Calculated properties

formula; space group; case; method; remark; result
4H-SiC; P63mc; C on Si's site next to F on C's site, on the hexagonal site of Si and the quasi-cubic site of C, and after taking an electron on the hexagonal site of C and the hexagonal site of Si, net spin 1 μB at charge -2 and 0 μB at charge -3, in a metastable form at charge -3; DD-r²SCAN; one charge is never the lowest (negative U); "trap level Et − Ev (2−/3−) 3.30 eV; trap depth Ec − Et (2−/3−) 0.20 eV"
tetragonal ordered Ga0.5Al0.5Sb; P-4m2, tetragonal; potassium atom occupying an aluminum lattice site, chemically ordered alloy; DFT-HSE06; "spin-orbit coupling matters here, and is left out; may be too deep"; "trap level Et − Ev (0/−) 0.32 eV; trap depth Ec − Et (0/−) 0.77 eV; trap level Et − Ev (−/2−) 0.58 eV; trap depth Ec − Et (−/2−) 0.51 eV"
rhombohedral BaTiO3; R3m, rhombohedral; phosphorus interstitial; DD-RSH-CAM; "a lower state may be missing; this method missed its lab check"; "trap level Et − Ev (3+/2+) 4.04 eV; trap depth Ec − Et (3+/2+) 1.15 eV; trap level Et − Ev (2+/−) 4.46 eV; trap depth Ec − Et (2+/−) 0.73 eV"
interstitial W in amorphous Si2N2O; -; ground-state site in each structural model, averaged over models; HSE06 on r²SCAN geometries; "not checked against measurements; a learned potential made the glass; the guest binds to a flaw of the glass in some cells"; "trap level Et − Ev (3+/2+) 0.29 eV; trap level Et − Ev (2+/+) 1.23 eV; trap level Et − Ev (+/0) 2.20 eV"
monoclinic Ga2O3; -; phosphorus atom occupying an oxygen lattice site, on O bonded to 3 Ga at 1.91 Å on average, magnetization 1 μB per cell at charge +2 and 0 μB per cell at charge +1, not the lowest-energy form at charge +1; HISS; "one charge is never the lowest (negative U); this method missed its lab check"; "trap level Et − Ev (2+/+) 2.76 eV; trap depth Ec − Et (2+/+) 2.63 eV"
hafnon (HfSiO4); -; gadolinium atom occupying a silicon lattice site; G₀W₀@r²SCAN + r²SCAN relaxation energies; "a charge may not be stable; the host's gap may be too narrow; the carriers probably lie mostly on the host's atoms; not converged with the cell's size; not checked against measurements; 4f levels left out"; trap level Et − Ev (2+/+) 0.82 eV
wurtzite AlN; P63mc; Mg on Al's site next to Ti on Al's site, in its lowest form at each charge; HSEsol; "its two charges lie on unlike sites or axes; not checked against measurements"; "trap level Et − Ev (0/−) 4.18 eV; pressure coefficient of the (0/-1) transition level relative to the valence band maximum 14 meV/GPa; shift per unit pressure of the (0/-1) trap depth measured from the conduction band edge, EC − ET 28 meV/GPa"
Aurivillius-phase SrBi2Ta2O9; Cmc2_1, orthorhombic; cobalt interstitial; r²SCAN with HSE06 band edges; "a lower state may be missing; less sure for a partly filled d or f shell; an unsure finite-size correction; the host's gap is unsure"; "trap level Et − Ev (5+/4+) 0.83 eV; trap depth Ec − Et (5+/4+) 2.94 eV"
zinc-blende GaAs; F-43m, cubic; vacancy–sulfur complex (Va_Ga–S_As), overall spin moment 1 μB when the defect charge is -1, 0 μB when it is -2; DFT-r2SCAN; this method missed its lab check; "trap level Et − Ev (−/2−) 0.36 eV; trap depth Ec − Et (−/2−) 0.60 eV"
cubic Y2O3; Ia-3; Bi on Y's site, on the Y site with 6 O neighbours at a mean 2.28 Å, net spin 0 μB at charge +2 and 1 μB at charge +1; DD-r²SCAN; one charge is never the lowest (negative U); "trap level Et − Ev (2+/+) 2.68 eV; trap depth Ec − Et (2+/+) 4.13 eV"
zinc-blende GaP; F-43m; As on Ga's site, net spin 1 μB at charge +1 and 0 μB at charge 0; DFT-HSE06; -; "trap level Et − Ev (+/0) 1.17 eV; trap depth Ec − Et (+/0) 1.08 eV"
ordered Hf0.5Zr0.5O2; Pc, monoclinic; vacancy–vacancy complex (Va_Zr–Va_O), O site, 1 Hf + 2 Zr neighbours at a mean 2.11 Å, net moment 1 μB at charge +1 and 0 μB at charge 0, metastable form at charge +1; DFT-r2SCAN; this method missed its lab check; "trap level Et − Ev (+/0) 0.26 eV; trap depth Ec − Et (+/0) 4.20 eV"
baddeleyite-type HfO2; -; silicon–niobium complex (Si_Hf–Nb_Hf), μ_tot(q = 0) = 1 μB, μ_tot(q = -1) = 2 μB, q = -1 in a metastable atomic configuration; DFT-HSE06; -; "trap level Et − Ev (0/−) 5.01 eV; trap depth Ec − Et (0/−) 0.71 eV"
an adatom of Au on free-standing monolayer WSe2 (2H) under 4% biaxial tension; -; -; r²SCAN+rVV10; such values missed their lab check; "trap level Et − Ev (+/0) 0.07 eV; trap depth Ec − Et (+/0) 1.05 eV; Fermi-level position of the +1/0 charge-state transition, with the vacuum level as zero -5.34 eV; trap level Et − Ev (0/−) 1.35 eV; trap depth Ec − Et (0/−) -0.23 eV; Fermi-level position of the 0/-1 charge-state transition, with the vacuum level as zero -4.06 eV"
cubic ordered Mg0.125Zn0.875Se; F-43m, cubic; carbon atom occupying a magnesium lattice site, chemically ordered alloy; DFT-HSE06; the host's gap may be too narrow; "trap level Et − Ev (2+/+) 0.98 eV; trap depth Ec − Et (2+/+) 1.51 eV; trap level Et − Ev (+/0) 1.67 eV; trap depth Ec − Et (+/0) 0.83 eV"
cubic C; Fd-3m, cubic; substitutional molybdenum impurity, most stable geometry for each charge state; DFT-HSE06; -; "trap level Et − Ev (+/0) 0.78 eV; pressure coefficient of the (+1/0) transition level relative to the valence band maximum 1 meV/GPa; shift per unit pressure of the (+1/0) trap depth measured from the conduction band edge, EC − ET 4 meV/GPa"
zinc-blende InAs; -; cobalt interstitial; DFT-HSE06; "a lower state may be missing; spin-orbit coupling matters here, and is left out; less sure for a partly filled d or f shell; a charge may not be stable; this method missed its lab check"; "trap level Et − Ev (2+/+) 0.18 eV; trap depth Ec − Et (2+/+) 0.25 eV"
orthorhombic Si2CN4; Aea2, orthorhombic; bismuth atom occupying a carbon lattice site; r²SCAN with HSE06 band edges + a polaron self-interaction correction; "spin-orbit coupling matters here, and is left out; the host's gap may be too narrow; this method missed its lab check"; "trap level Et − Ev (0/−) 2.55 eV; trap depth Ec − Et (0/−) 3.22 eV"
cubic Dy2O3; Ia-3, cubic; chlorine interstitial; DD-RSH-CAM; "a lower state may be missing; the carriers may be the host's own; a charge may not be stable; the host's gap may be too wide; this method missed its lab check; 4f levels left out"; "trap level Et − Ev (2+/+) 1.48 eV; trap depth Ec − Et (2+/+) 5.24 eV"
rhombohedral LaAlO3; R-3c; interstitial As; DFT-HSE06; "a lower state may be missing; the guest may have taken a host atom's site; r2SCAN misplaces the host's 4f levels; an unsure finite-size correction; the host's gap may be too narrow; this method missed its lab check"; "trap level Et − Ev (5+/3+) 1.77 eV; trap depth Ec − Et (5+/3+) 3.71 eV"
cubic ordered Ga0.25Al0.75P; P-43m, cubic; tungsten interstitial, chemically ordered alloy; DFT-HSE06; "a lower state may be missing; spin-orbit coupling matters here, and is left out; less sure for a partly filled d or f shell; this method missed its lab check"; "trap level Et − Ev (2+/+) 0.67 eV; trap depth Ec − Et (2+/+) 1.64 eV; trap level Et − Ev (+/0) 1.29 eV; trap depth Ec − Et (+/0) 1.02 eV"
diamond cubic Si; -; platinum–arsenic complex (Pt_Si–As_Si), most stable geometry for each charge state; DFT-HSE06; -; "trap level Et − Ev (+/0) 0.61 eV; pressure coefficient of the (+1/0) transition level relative to the valence band maximum 2 meV/GPa; shift per unit pressure of the (+1/0) trap depth measured from the conduction band edge, EC − ET -20 meV/GPa"
α-quartz SiO2; -; hydrogen–phosphorus complex (H_i–P_Si), overall spin moment 0 μB when the defect charge is +2, 1 μB when it is +1; DFT-HSE06; "it has rearranged away from the named sites; one charge is never the lowest (negative U); the pair isn't bound at some charges"; "trap level Et − Ev (2+/+) 3.83 eV; trap depth Ec − Et (2+/+) 3.99 eV"
rutile SnO2; P42/mnm; N on O's site, net spin 1 μB at charge +4 and 2 μB at charge +3, in a metastable form at charge +4; HISS; "it has rearranged away from the named sites; the same atoms are lower as another defect; one charge is never the lowest (negative U); an unsure charge correction; this method missed its lab check"; "trap level Et − Ev (4+/3+) 1.45 eV; trap depth Ec − Et (4+/3+) 2.60 eV"